At the GGA-PBE level, h-WO₃ [P6/mmm, hexagonal] shows a bulk modulus of 178 GPa. In experiments on WO3 (P21/c), the bulk modulus is 27 GPa.
According to GGA-PBE, K₂ClBr [P4/mmm, tetragonal] has a bulk modulus of 17 GPa.
According to PET-OMat-S (machine-learned potential), MnPdPtNi [Pmmm] has a bulk modulus of 155 GPa.
According to GGA-PBEsol, CuSe3 [P4/mmm] has a bulk modulus of 47 GPa.